Q: What does ωB97M-V/SMD//B3LYP-D4 with no outer waters and a literature proton hydration energy give for the reaction [TaO(OH)4(H2O)]⁻(aq) ⇌ [TaO(OH)5]²⁻(aq) + H⁺(aq) (remark: this method missed its lab check; the method's mean absolute error on like measurements is 4.1 log units)?
A: The acidity constant pK_a at 25 °C is 13.2 and the standard Gibbs energy of reaction (Δ_rG°) at 25 °C is 75.3 kJ mol⁻¹.

Task: estimate the PBEsol result for RP-phase Ba3Zr2O7 ((001) film at +2% biaxial strain, space group Cmcm, the ideal Ruddlesden-Popper cell's axes a ≤ b) (remark: the same calculation in r2SCAN+rVV10 missed its lab check; r2SCAN+rVV10 missed a lab check of how strain shifts anatase's soft mode).
Answer: soft-mode frequency along the a axis 53 1/cm, frequency of the soft mode polarized along b 53 1/cm, wavenumber of the soft transverse optical phonon polarised along c 121 1/cm, ratio of the soft-mode dielectric strength to the ionic permittivity along a 0.61, relative weight of the soft mode in the phonon part of the permittivity (E ∥ b) 0.61 and soft-mode fraction of the ionic dielectric tensor component ε_ion,cc 0.18

Task: estimate the r2SCAN+rVV10 result for rutile TiO2 with 1 Zr for Ti in 8 formula units ((101) film clamped to the lattice of SnO2, space group P1, the ideal rutile cell's axes) (remark: not checked against measurements; for one orientation of the dopants; the cell is polar, so this may be a frozen ferroelectric's response; undoped rutile TiO2 comes out much too soft; includes local shifts around the defects).
Answer: ionic contribution to the polarization based on formal charges 6.3 μC cm⁻²

Q: What does RPBE-D3(0) on r2SCAN+rVV10 geometries give for a single F atom on freestanding pristine 1L h-BN (remark: r2SCAN+rVV10 missed the one such barrier measured; bonds of the sheet break open; partly strain, at r2SCAN+rVV10's lattice constant)?
A: The ΔE from the free atom to the saddle point for through-sheet diffusion is 3.58 eV and the energy relative to ½ F2 (at the transition state for passing through) is 4.55 eV.

Task: estimate the r2SCAN+rVV10//rev-vdW-DF2 result for the reaction Ti(Cp)* → Ti(cyclo[CCHCHCHCH])* + H* on Al-terminated γ-TiAl(110) (remark: this method puts whole depositions too far uphill; the energy of spin polarization is rev-vdW-DF2's; the slab's lower magnetic state isn't used).
Answer: reaction energy E_rxn, non-interacting separate adsorbates 0.26 eV

Task: estimate the transition-state theory on HSE06-D3(BJ)//r2SCAN+rVV10 result for the reaction SiH2I2 → SiH2I* + I* (opening one of the surface's Si-Si bonds) on H-capped silicon (100)-(2×1) surface, one H on each atom of the dimers (1.18 nm² surface unit cell, gas-phase pressure of 10 Pa) (remark: r2SCAN+rVV10 missed its lab check on sticking probabilities; with estimated vibrations).
Answer: log10 of the net turnover frequency in s⁻¹ at 150 °C, neglecting competing reactions -15.1, log10 of the net turnover frequency in s⁻¹ at 250 °C, neglecting competing reactions -12.2, log10 of the net turnover frequency in s⁻¹ at 350 °C, neglecting competing reactions -10.2 and log10 of the net turnover frequency in s⁻¹ at 450 °C, neglecting competing reactions -9.0

Q: What does LDA give for SrTiO3 crystallized in a perovskite lattice ((111) film at +1% biaxial strain, space group Cc, pseudocubic axes a ≤ b ≤ c, single domain at 0 K and fixed strain) (remark: the same calculation in r2SCAN+rVV10 missed its lab check; functionals disagree on how polar it is; seems to include a switch that may be irreversible; the cell is polar, so this may be a frozen ferroelectric's response; omits the quantum motion that keeps real SrTiO3 non-polar)?
A: The large-signal out-of-plane permittivity over ±1 MV/cm is 297, the through-thickness polarization induced by a 1 MV/cm field (polarity with the weaker response) is 21.96 μC cm⁻² and the out-of-plane energy storage density at 1 MV/cm (stiffer polarity) is 5.38 J/cm³.

Q: What does a collision-limit estimate on ωB97M-V//PBE0-D3(BJ) give for the gas-phase reaction W(C6H6)2 → W(C6H6) + C6H6 (remark: not checked against measurements; a ground state's spin is unsure)?
A: The common logarithm of an upper bound on the high-pressure-limit rate constant in s⁻¹ at 200 °C is -22.9, the common logarithm of an upper bound on the high-pressure-limit rate constant in s⁻¹ at 300 °C is -15.5 and the common logarithm of an upper bound on the high-pressure-limit rate constant in s⁻¹ at 400 °C is -10.2.

Q: What does PBEsol on r2SCAN+rVV10 geometries give for La_Hf–V_O complex at the 180° (010) domain wall in orthorhombic Pca2_1 Hf0.5Zr0.5O2 (for a complex in the +1 charge state at (0, 0, 0) and (-0.25, -0.25, 0.25) of the nonpolar parent cell, one per 53 Å² of wall, 3-fold oxygen site, cation layers alternating along c, tetragonal distortion inverted, polar layers in registry, Pbca-like wall advancing as O moves through the cation plane) (remark: not checked against measurements)?
A: The E_b of the pristine domain wall (same wall area) is 0.729 eV.

Q: What does B2GP-PLYP-D3(BJ)//ωB97X-D3(BJ) give for gaseous PH(NH2) (name: amidohydridophosphorus) (remark: not checked against measurements; a structure keeps a stray imaginary mode)?
A: The vertical ionization energy is 7.43 eV, the adiabatic ionisation energy is 7.36 eV and the adiabatic electron affinity (EA_a) is 0.45 eV.

Task: estimate the r2SCAN+rVV10 result for Ta_6 on TiN(111):O, with O in all sites of the next N layer (most stable isomer not lying flat on the surface) (remark: an idealized termination).
Answer: minimum Ta–Ta distance within the cluster 2.50 Å, distance to the nearest surface O atom 1.97 Å, overall charge state of the cluster from Bader charge analysis 4.23 e, net spin magnetization of the cluster by Hirshfeld partitioning 0.0 μ_B and adhesion energy relative to the free cluster frozen in its supported geometry (positive = bound) 11.57 eV

Q: What does RPBE ΔSCF on r2SCAN+rVV10 geometries give for a surface Ru atom (bonded to 9 Ru, and to N of the adsorbate; 0.1 Å above the adsorbate-free surface's top heavy atom) beside reacted SiMe3(NHSiMe3) (split into C5H16NSi2 (on Ru) and CH3 (on Ru)) on pristine ruthenium (0001) substrate (coverage 0.99 × 10¹⁴ cm⁻²) (remark: its lab check passed, but had no case like this; other products may be lower)?
A: The Ru 3d5/2 BE (vs. E_F, one-point calibration to experiment) is 279.84 eV and the binding energy offset of the ruthenium 3d5/2 photoemission peak from the substrate's own peak is -0.16 eV.

Task: estimate the HSE06 on r2SCAN geometries result for an O atom (bonded to 1 In, 1 Ga and 1 Zn; 2.83 Å from the defect) at interstitial H (charge +1; as a hydroxyl; nearest metals Ga at 2.3 Å, Ga at 2.4 Å, Zn at 2.6 Å, Zn at 2.6 Å and Ga at 2.9 Å) in amorphous InGaZnO4 (a-InGaZnO4) (remark: such values missed their lab check; a learned potential made the glass).
Answer: nuclear quadrupole coupling constant C_Q of ¹⁷O 4.19 MHz

Q: What does r2SCAN give for N at the Mo/TiN coincidence phase boundary, (110) plane of Mo against the Ti-terminated (111) plane of TiN (one solute atom per 0.98 nm², with TiN strained 0.2% and -2.7% to fit a 14:13 surface-cell match at 0.8° rotation) (remark: this method missed its lab check; an idealized interface, with no sites tried inside the TiN)?
A: The Rice-Wang change in work of separation per solute atom, solute on the TiN fracture surface (negative if embrittling) is -0.41 eV and the change in work of separation per unit area, solute on the TiN fracture surface is -0.07 J/m^2.

Q: What does r2SCAN-D4//ωB97X-D3(BJ) give for the vapor-phase elimination of atomic Br from SiBrI to give SiI (remark: not checked against measurements)?
A: The dissociation energy at 0 K is 3.63 eV.

Task: estimate the PBEsol result for the step along [011] on the Al-ended (100) surface of RuAl [Pm-3m] (unreconstructed, one layer high, from the vicinal (6 -1 1) surface with terraces 12.6 Å wide, lowest-energy edge termination in PBEsol at midway chemical potentials, whose least coordinated atom is Al with 6 neighbours, stoichiometric, mean over the Ru atoms with 13 neighbours within 3.09 Å).
Answer: outward relaxation perpendicular to the vicinal surface relative to the bulk-terminated position 0.05 Å, mean signed deviation of bond lengths from their bulk values -0.5 % and mean energy of the filled d states (E_F set to zero) -2.32 eV